When Mo-doped polar orthorhombic (Pca2_1) ZrO2 with Mo on 6.25% of the cation sites and compensating vacancies on 3.12% of the cation sites (stress-free, one quasi-random Zr29Mo2O64 cell) is calculated with r2SCAN (remark: not checked against measurements), the calculated electronic band gap (counting any defect levels) is 2.22 eV.